Ba3BiAs4 (space group #71), +0.75% [001] uniaxial strain | r2SCAN+SOC | density of states within about 0.2 eV of the Fermi level: 0.378 states/eV per atom
Co2Pt2Cu3 (space group #12), biaxially strained by -0.75% in the (001) plane | hybrid DFT (HSE06) | density of states within about 0.2 eV of the Fermi level: 0.312 states/eV per atom | spin polarisation near the Fermi level: -26.21 % | largest spin moment on one atom: 2.326 μB
MnIrP (space group #189) | optB88-vdW | density of states within about 0.2 eV of the Fermi level: 0.508 states/eV per atom | spin polarisation near the Fermi level: -66.76 % | largest spin moment on one atom: 3.125 μB
CdPt5Pd2 (space group #139), shear strain of +3.6% between the [001] and [100] directions | TASK | density of states within about 0.2 eV of the Fermi level: 1.056 states/eV per atom
RuCo2Ni (space group #8), shear strain of +2.25% between the [100] and [010] directions | BLYP | density of states within about 0.2 eV of the Fermi level: 1.445 states/eV per atom | mean Fermi velocity: 2.492 10⁵ m/s | spin polarisation near the Fermi level: -7.51 % | largest spin moment on one atom: 1.278 μB
ordered SrSn0.75Si0.25 (space group #25), +3% [001] uniaxial strain | DFT (PBEsol) | density of states within about 0.2 eV of the Fermi level: 0.471 states/eV per atom | energy relative to the unstrained cell: 5.037 meV/atom | uniaxial stress, positive in tension: 1.635 GPa
B1 indium nitride | revTPSS | density of states within about 0.2 eV of the Fermi level: 0.040 states/eV per atom
Y2NiAl4Ge2 (space group I4/mmm), -2.4% biaxial strain in the (110) plane | MS-B86bl (remark: doubtful) | density of states within about 0.2 eV of the Fermi level: 0.349 states/eV per atom
In3GaTe3Se (space group Cm), -1.5% uniaxial strain along [010] | DFT (LDA) | density of states within about 0.2 eV of the Fermi level: 0.421 states/eV per atom
Pd7Cd (space group #225), biaxially strained by +2.4% in the (110) plane | DFT (r2SCAN) | density of states within about 0.2 eV of the Fermi level: 1.353 states/eV per atom | energy relative to the unstrained cell: 13.06 meV/atom | mean in-plane stress, positive in tension: 5.666 GPa
CrAsSiO (space group #51) | DFT (LDA) | density of states within about 0.2 eV of the Fermi level: 0.446 states/eV per atom | spin polarisation near the Fermi level: 24.61 % | largest spin moment on one atom: 2.378 μB
Lu3ScGe4 (space group Cm), -2% biaxial strain in the (010) plane | HSE12 (remark: doubtful: the average over energy may be far from the value at the Fermi level itself, and can even change the other way) | density of states within about 0.2 eV of the Fermi level: 0.354 states/eV per atom
Nb3Si2 (space group #127), pressure: 5 GPa | DFT (LDA) (remark: doubtful: the average over energy may be far from the value at the Fermi level itself, and can even change the other way) | density of states within about 0.2 eV of the Fermi level: 0.694 states/eV per atom
LiCa2RuO6 (space group #87), uniaxial [110] strain of +1.6%, laterally clamped | DFT (r2SCAN) | density of states within about 0.2 eV of the Fermi level: 0.320 states/eV per atom | spin polarisation near the Fermi level: 98.49 % | largest spin moment on one atom: 0.630 μB | energy relative to the unstrained cell: 1.387 meV/atom | uniaxial stress, positive in tension: 2.462 GPa
Cr2InC (space group R3m) | rMS-RPBEl | density of states within about 0.2 eV of the Fermi level: 0.784 states/eV per atom | mean Fermi velocity: 2.612 10⁵ m/s
Ni4CoAl5 (space group #123), using the Ni4AgAl5 cell parameters | MS-PBEl | density of states within about 0.2 eV of the Fermi level: 0.454 states/eV per atom